{"formula": "4H-SiC", "case": "Sn-on-C substitution (Sn_C), 4H polytype, hexagonal (h) C site, neutral, 1e20 defects/cm³", "xc": "r²SCAN + T-matrix and Boltzmann transport", "remark": "this method missed its lab check", "mean phonon-defect scattering rate (2 THz) [ns⁻¹]": 2.0, "mean phonon-defect scattering rate (3 THz) [ns⁻¹]": 28, "mean phonon-defect scattering rate (4 THz) [ns⁻¹]": 730, "mean phonon-defect scattering rate (6 THz) [ns⁻¹]": 70, "mean phonon-defect scattering rate (8 THz) [ns⁻¹]": 120, "mean phonon-defect scattering rate (12 THz) [ns⁻¹]": 120}
{"formula": "ZnInGaO4", "sg": "R3m", "case": "P-on-O substitution (P_O), ordered model, (3 Ga + 1 Zn)-coordinated O site, charge +1, P relaxed off the site, no free-carrier scattering, 1e20 defects/cm³", "xc": "r²SCAN + T-matrix and Boltzmann transport", "remark": "this method missed its lab check on dopants that give free carriers; the defect's scattering is probably a little low; the real, disordered material conducts heat much less well", "mean phonon-defect scattering rate (0.5 THz) [ns⁻¹]": 0.039, "mean phonon-defect scattering rate (1 THz) [ns⁻¹]": 0.80, "mean phonon-defect scattering rate (1.5 THz) [ns⁻¹]": 5.9, "mean phonon-defect scattering rate (2 THz) [ns⁻¹]": 43, "mean phonon-defect scattering rate (3 THz) [ns⁻¹]": 73, "mean phonon-defect scattering rate (4 THz) [ns⁻¹]": 110}
{"formula": "beta-Ga2O3", "sg": "C2/m", "case": "In on Ga's site, octahedral Ga site, neutral, 1e20 defects/cm³", "xc": "HSE06 (partly with r²SCAN force constants) + T-matrix and Boltzmann transport", "remark": "the same calculation in r2SCAN missed its lab check", "mean phonon-defect scattering rate (1.5 THz) [ns⁻¹]": 0.68, "mean phonon-defect scattering rate (2 THz) [ns⁻¹]": 3.0, "mean phonon-defect scattering rate (3 THz) [ns⁻¹]": 38, "mean phonon-defect scattering rate (4 THz) [ns⁻¹]": 43, "mean phonon-defect scattering rate (6 THz) [ns⁻¹]": 30}